A defect pair of a silicon substitutional on gallium and the gallium vacancy in gallium mononitride (spin magnetic moments of 2 and 1 μB in charge states 0 and -1, respectively) was studied in r²SCAN (remark: the spin is unsure), where its ΔQ (0/-1) equals 1.30 amu^½ Å and its max. atomic displacement, 0/-1 equals 0.08 Å.